DFT results

When Cr2Li7O2F9 [C2/m] is calculated with r2SCAN+rVV10, the formation energy from the elements is -3.0 eV per atom.

We ran r²SCAN on V2Rb2F11 [I4/mmm] and found that its formation energy from the elements is -3.1 eV per atom.

We ran r2SCAN+U+rVV10 on MgMnF4 [Pnc2] and found that its formation energy from the elements is -3.4 eV per atom.

When Mn3Rh4Bi [I4/mmm] is calculated with r2SCAN+rVV10, the formation energy from the elements is -0.4 eV per atom.

When Tl2AgGaF6 [R-3] is calculated with r²SCAN, the formation energy from the elements is -2.2 eV per atom.

When FeCrGe3 [P-4c2] is calculated with r²SCAN, the formation energy from the elements is 0.2 eV per atom.

When FeNi [P4/nmm] is calculated with r²SCAN, the formation energy from the elements is 0.0 eV per atom.

When CdCa2AsP [Cmc21] is calculated with r²SCAN, the formation energy from the elements is -1.1 eV per atom.

When TlHgO2 [C2] is calculated with r²SCAN, the formation energy from the elements is -0.4 eV per atom.

When MgAl2O4 (Fd-3m) is measured, the formation enthalpy is -548.76 kcal/mol, or -3.3995 eV/atom (298 K). When MgAl2O4 [P2/c] is calculated with r²SCAN, the formation energy from the elements is -3.2 eV per atom.

We ran r²SCAN on SrYbO2 [R-3m] and found that its formation energy from the elements is -3.1 eV per atom.

We ran r²SCAN on Ni8MnMgLa2 [P-4m2] and found that its formation energy from the elements is -0.2 eV per atom.